Computed values

HfZrO4 (space group Pc), Al on Zr's site next to F on O's site, polar orthorhombic phase, Hf and Zr in alternate (001) planes, charge 0, on the O site with 2 Zr at 2.04 to 2.16 Å and 1 Hf at 2.13 Å, atom: Hf with 6 O at 2.01 to 2.19 Å and 1 F at 2.39 Å, 2.4 Å from the defect | HSE06 ΔSCF on r2SCAN geometries (remark: such values missed their lab check, which had only other elements; the frozen core may make Hf's shifts 10 to 20% too large) | Hf 4f binding energy shift with respect to the pristine bulk: 0.26 eV
cubic BAs (space group F$\bar{4}$3m, cubic), Mo$_{\mathrm{B}}$ defect, net charge -1 e | HSE06 (remark: from a small supercell, whose images affect the defect strongly) | on-site IFC of Mo (isotropic): 27.1 eV/Å²
elementary step CH$_3$C(CH)N* + * → CH$_2$C(CH)N* + H* on CoSi$_2$(111) with Si termination | optB88-vdW//rev-vdW-DF2 (remark: not checked against measurements) | reaction energy E$_{rxn}$, non-interacting separate adsorbates: 0.44 eV
Rh(111) (clean surface), ordered monolayer of the thiol C18H38S (R-SH → RS* + ½ H2, R = octadecyl), coverage 5.36 molecules nm⁻², 1 per surface cell | BEEF-vdW on rev-vdW-DF2 geometries (remark: this kind of calculation missed its lab check; such changes were mostly too negative) | ΔΦ: -1.81 eV
the gas-phase dissociative ionization e⁻ + SeOCl → SeO⁺ + Cl + 2 e⁻ | CCSD(T)//ωB97X-D3(BJ) (remark: not checked against measurements) | thermochemical threshold at 0 K: 12.10 eV
NiCuSb$_2$ (space group P$\bar{3}$m1, trigonal), r2SCAN-relaxed structure | PBEsol | areal ballistic conductance for transport normal to the (0001) plane: 0.574 ×10¹⁵ S/m² | areal ballistic conductance for transport normal to the (10$\bar{1}$0) plane: 0.712 ×10¹⁵ S/m² | areal ballistic conductance for transport normal to the (11$\bar{2}$0) plane: 0.726 ×10¹⁵ S/m² | areal ballistic conductance for transport normal to the (10$\bar{1}$1) plane: 0.654 ×10¹⁵ S/m²
near-interfacial C_Si defect with H incorporated in SiO$_2$-on-Si(001), d$_{int}$ = 3.8 Å (in Si, from interface #1) | HISS (remark: one site in one model; not checked against measurements) | H binding energy at fixed charge state q = 0 (free-atom reference, positive = bound): 2.02 eV | dissociation energy to release a free H atom with the Fermi level at the VBM of Si (positive if bound): 2.02 eV | dissociation energy to release a free H atom with the Fermi level at midgap of Si (positive if bound): 2.02 eV | H binding energy with respect to the isolated atom, Fermi energy at the conduction-band edge of Si (positive if binding is favourable): 2.10 eV
the reaction CHCC* → CH* + C2* on Si-terminated NbSi2(10-12) | optB88-vdW//rev-vdW-DF2 (remark: not checked against measurements; the surface itself rearranges) | reaction energy E$_{rxn}$, non-interacting separate adsorbates: 0.46 eV
clean α-Al$_2$O$_3$(0001) slab, C atom (in C5H5; bonded to H and 2 C; one of 4 alike) of reacted ZrCp(NMe2)3 (split into C6H18N3Zr (on Al and O) and C5H5 (on Al)), adsorption density 0.73 nm⁻² | r2SCAN+rVV10 (remark: other products may be lower) | C–H bond length: 1.08 angstrom | smallest bonded C–C distance: 1.38 angstrom | longest C–C bond length: 1.42 angstrom | height along the surface normal, measured from the adsorbate-free slab's topmost heavy atom: 3.2 angstrom
gaseous AlHFCl, name: chlorofluorohydridoaluminium | ωB97X-D3(BJ) | E$_{ZPE}$: 0.298 eV
Si–F bond cleavage in SiF* to form Si* and F* on Si-terminated PtSi(011) (axis convention b < a < c) | r2SCAN+rVV10//rev-vdW-DF2 (remark: not checked against measurements) | reaction energy E$_{rxn}$, non-interacting separate adsorbates: -0.50 eV
monoclinic HfO2 (space group P21/c), C on O's site next to Sc on Hf's site, charge +3, at a 3-fold site of O, C1 symmetry, local vibrational mode: the highest of 3, mainly a stretch of O-C | r2SCAN (remark: its lab check passed, but had no case like this) | harmonic frequency ω: 1251 1/cm | vibrational frequency in the harmonic approximation with the defect's C labelled as ¹³C rather than ¹²C: 1221 1/cm | ω$_{harm}$ (¹⁶O→¹⁸O, one O at 1.32 Å from defect C): 1232 1/cm